Simulation summary

* β-silicon nitride, Ta at an interstitial site, charge +2, spin 3/2, about S6 symmetry, nucleus: Si with 4 N at 1.72 to 1.74 Å, 4.55 Å from the atom with the most spin, mean of 6 alike: r2SCAN on HSE06 geometries (remark: the isotropic part lacks core polarization) isotropic ²⁹Si hyperfine coupling a -0.43 MHz, axial ²⁹Si hyperfine coupling b (A∥ = a + 2b) 0.13 MHz
* CH3CHCH adsorbed on Si-terminated CoSi2(111): rev-vdW-DF2 (remark: this method missed its lab check) formation energy (against CH4(g) and H2(g)) 2.20 eV